Computed values

## orthorhombic NaH2N
PBEsol+D3(BJ) results
electron band mass: 0.40 m_0

## GaB2N2P (P3m1), at 15 GPa
GGA-PBEsol results
electron band mass: 0.39 m_0

## PbSrHf2O6 (Fm-3m)
GGA-PBEsol results
electron band mass: 0.36 m_0

## 6H-SiC, +2% biaxial strain in the (10-10) plane
GFN1-xTB (tight binding) results
electron band mass: 0.60 m_0
measured: unstrained SiC (6H, P63mc): electron mass = 0.61 m_e